Computed values

r2SCAN run on amorphous phase of In-Ga-Zn-O with 5:1:3 cation stoichiometry, O atom (neighbours Ga at 1.86 Å (which has 4 O), In at 2.08 Å (5 O), In at 2.15 Å (6 O); 2.49 Å from the defect) at interstitial H (charge -1; as H on metal; nearest metals In at 1.8 Å, Ga at 2.0 Å, Ga at 2.6 Å, Zn at 2.8 Å and In at 3.4 Å) (remark: such values missed their lab check; a learned potential made the glass; usually not the lowest form at this charge) finished: ¹⁷O QCC (C_Q) = 5.46 MHz, η (EFG) = 0.32
r2SCAN run on layered hexagonal (held flat) Ga0.75Sc0.25N with Y on 16.7% of the cation sites, stress-free, one quasi-random Ga28Sc12Y8N48 cell (remark: not checked against measurements) finished: a lattice parameter = 3.534 Å, cell parameter c = 4.668 Å
rev-vdW-DF2//r2SCAN+rVV10 run on Mo(110) (clean surface), inhibitor layer of CF3COOH (bound by CF3COOH → C2OF3* + O* + ½ H2), 1.54 nm² cell (remark: r2SCAN+rVV10 missed its lab check on layers' densities and losses; the first product reacted further) finished: coverage-dependent reaction energy per added molecule (0 to 0.7 molecules per nm²) = -4.08 eV, coverage-dependent reaction energy per added molecule (0.7 to 1.3 molecules per nm²) = -4.12 eV, coverage-dependent reaction energy per added molecule (1.3 to 2 molecules per nm²) = -3.81 eV, coverage-dependent reaction energy per added molecule (2 to 2.6 molecules per nm²) = -3.20 eV, coverage-dependent reaction energy per added molecule (2.6 to 3.3 molecules per nm²) = -3.31 eV, coverage-dependent reaction energy per added molecule (3.3 to 3.9 molecules per nm²) = -2.40 eV
HSE06-D3//r2SCAN+rVV10 run on AlMe3 adsorbed on hydroxylated α-Al2O3(1-102), with 4.1 terminal OH and 4.1 bridging OH per nm², coverage 0.82 per nm², intact (remark: not checked against measurements; counts from the monomer, though the vapour can be largely dimers; at best metastable, as a reacted form is lower in r2SCAN+rVV10) finished: energy of adsorption, negative when adsorption is favorable = -1.95 eV
r2SCAN+rVV10 run on 180° domain boundary on (31-40) in wurtzite AlN, an IDB* with a kink every 3½ cells, whose step moves those kinks, at +3% biaxial strain across the polar axis (remark: not checked against measurements) finished: domain-wall energy = 244.1 mJ/m², Peierls barrier of the domain wall per unit area = 106.5 mJ/m², zero-barrier field for rigid domain-wall motion at 0 K = 21 MV/cm, polarization change across the domain wall = 241.7 μC/cm²
PBE0-D3(BJ)/SMD//B3LYP-D4 run on Sn–O bond cleavage in Sn(OH)3-OSn(OH)3 (a cluster model of SnO2) by F⁻ in aqueous solution, 4 further explicit waters, etchant at 1 mol/L, a path on which the metal first binds the new group (remark: this method missed its lab check; includes the metal's uptake of water; the metal may hold too few waters; forms with a further bridge, which can be much lower, were left out) finished: free energy of the pre-reaction complex with respect to the isolated reactants at 25 °C = -72.6 kJ/mol, Gibbs energy change at 25 °C on going from the separated reactants to transition state 1 (Sn-F formation accompanied by 2 H transfers) = -23.4 kJ/mol, Gibbs free energy of the first intermediate (bond intact, new non-water ligand on the metal) relative to the separated reactants at 25 °C = -55.4 kJ/mol, Gibbs free energy change from the isolated reactants to the second transition state (involving 2 H transfers) at 25 °C = -52.7 kJ/mol, free energy of intermediate 2, with the bond unbroken and a new non-aqua ligand on the metal centre, relative to the isolated reactants at 25 °C = -88.0 kJ/mol, G_rel of the 3rd TS (Sn-O bond-breaking step, T = 25 °C, zero at isolated reactants) = -50.0 kJ/mol
transition-state theory on rev-vdW-DF2//r2SCAN+rVV10 (no better than guessing on published processes) run on bare Ru(0001) versus amorphous HfO2 with 6.7 OH per nm², initial uptake of MoO2Cl2 after the inhibitor (dimethylamino)trimethylsilane (100 Pa; a layer with a one-molecule gap in each cell wherever it stays), precursor at 10 Pa (remark: this method missed its lab check on sticking probabilities; first steps on ideal surfaces, not a film's selectivity; one patch of a glass that a learned potential made; this approach missed its lab check on selectivity; uptake on Ru(0001) may be too high) finished: log10 of the uptake rate ratio of Ru(0001) to HfO2 at 250 °C = 0.6
ωB97M-V//r2SCAN+rVV10 with a CCSD(T) cluster correction run on α-cristobalite SiO2(101) with 4.9 single Si-OH groups per nm², etch step (*O)3Si(OH) + FNO(g) → (*O)3SiF + OH(NO)(g) (FNO replacing OH), 1.63 nm² cell (remark: r2SCAN+rVV10 missed its lab check on barriers; a lower path may exist) finished: barrier height measured from the adsorbed state = 0.84 eV, E_TS relative to the separated reactants = 0.39 eV, reverse barrier from the adsorbed products = 1.27 eV, overall energy barrier, desorption included (largest energy rise from any state to any later state) = 0.84 eV
r2SCAN-D4//PBE0-D3(BJ) run on gas-phase reaction GeH3(NCO) → GeH3 + NCO (remark: not checked against measurements) finished: BDE at 298 K = 388.4 kJ/mol
B3LYP-D4/C-PCM run on transition state in the aqueous cleavage of the In-O bond of [In(OH)3-OSi(OH)3]⁻ (a cluster model of a silicate of In) by water, 3 further explicit waters, in pure water, hydrolysis; at this point: In-O breaks finished: distance between the central In and the leaving O = 3.097 Å, magnitude of the unstable-mode frequency = 54 1/cm
harmonic transition-state theory on RPBE//rev-vdW-DF2 run on *IrF6 → *IrF5 + *F on Ir(111) predosed with silicon to 7.8 atoms nm⁻², 1.03 nm² cell (remark: the surface itself rearranges; an adsorbed state may be short-lived; it may split as it lands; may be too fast, as any rise to the separated fragments isn't counted; further bonds break past the saddle) finished: log10 of the forward rate constant in s⁻¹ at 200 °C = 12.6, log10 of the forward rate constant in s⁻¹ at 300 °C = 12.6, log10 of the forward rate constant in s⁻¹ at 400 °C = 12.6
HSE06 ΔSCF on r2SCAN+rVV10 geometries run on amorphous InGaZnO4 with a surface OH density of 6.9 nm⁻², F atom (in F6Mo; bonded to Mo; one of 3 alike) of reacted MoF6 (turned into F6MoO (with O from the slab, on In and Zn)), coverage 0.86 per nm² (remark: not checked against measurements; one small patch, and a learned potential made the glass; the surface is metastable, as it has a lower form; other products may be lower; less sure, as electrons probably drifted into a level that the hole pulls down) finished: F 1s core-level shift with respect to Mo-bound F in gaseous MoF6 = -3.22 eV
PBE0-D3(BJ)//ωB97X-D3(BJ) run on the gas-phase dissociative electron attachment e⁻ + NbF5(OH2) → NbF5⁻ + H2O (remark: not checked against measurements) finished: 0 K thermochemical threshold energy = -1.07 eV
r2SCAN run on an O dangling bond (backed by one Si) near the interface of SiO2 on Si(110), 5.8 Å into the amorphous SiO2 from interface 1 (remark: one site in one model; shallow levels aren't counted) finished: q for all E_F within the Si band gap = -1 e
rev-vdW-DF2//PBE0-D3(BJ) run on gas-phase reaction Al(dmap)Cl2 → AlHCl2 + CH3N(CH3)CH2C(CH3)O, dmap: 1-dimethylamino-2-propoxide (remark: the same calculation in ωB97M-V missed its lab check on main-group barriers; the saddle lies below the separated products) finished: activation enthalpy ΔH‡ at 298 K, one step = 220.6 kJ/mol
ωB97M-V/SMD//B3LYP-D4 run on fourth intermediate in the aqueous cleavage of the Si-N bond of Si(SiH3)(NH2)2-NHSiH3 (a cluster model of silicon-rich nitride) by HF, 3 further explicit waters, etchant at 1 mol/L, associative path; at this point: adduct finished: Si–N(leaving group) Wiberg bond index = 0.45, IAO atomic charge at the Si centre = 1.47 e, net atomic charge of the leaving N from IAO population analysis = -0.96 e